Formula & Symmetry & System & Theory & Remark & E_f [eV] \\
\hline
IrPt3Sb8 & R-3 & neutral He interstitial, 24-atom cell, from the pure elements & AM05 & doubtful: it includes the strain energy of another functional's geometry & 1.97 \\
Sn1 Zn2 Zr5 & No. 69 & neutral vacant Sn site (VSn), 32-atom cell, from the pure elements & HSE & doubtful: it includes the strain energy of another functional's geometry & 3.79 \\